DFT results

1. ScAg3As2O8 (space group C2/m), at 2 GPa: r2SCAN meta-GGA (remark: without LO-TO splitting) top zone-centre optical mode 862 cm⁻¹
2. rhombohedral Li2RbAs (space group R-3m): PET-MAD-S 1.6 (machine-learned potential) (remark: without LO-TO splitting) top zone-centre optical mode 443 cm⁻¹
3. hexagonal Al3RuY3Si2 (space group P-62m): GGA-PBEsol (remark: without LO-TO splitting) top zone-centre optical mode 349 cm⁻¹
4. monoclinic Li4RbCsI6 (space group C2/m): GGA-PBEsol (remark: without LO-TO splitting) top zone-centre optical mode 296 cm⁻¹
5. tetragonal In4CsI5 (space group I4/m): GGA-PBEsol (remark: without LO-TO splitting) top zone-centre optical mode 116 cm⁻¹
6. triclinic BiTlLi2I4Br2 (space group P1): MACE-MPA-0+D3(BJ) (machine-learned potential) (remark: without LO-TO splitting) top zone-centre optical mode 260 cm⁻¹
7. tetragonal InAgAuPd (space group I-4m2), (100) plane strained biaxially by -1.2%: HSE06 hybrid DFT (remark: without LO-TO splitting) top zone-centre optical mode 163 cm⁻¹
8. SrCaRh4Sn4 (space group Cmmm), +3% uniaxial strain along [001]: GGA-PBEsol (remark: without LO-TO splitting) top zone-centre optical mode 229 cm⁻¹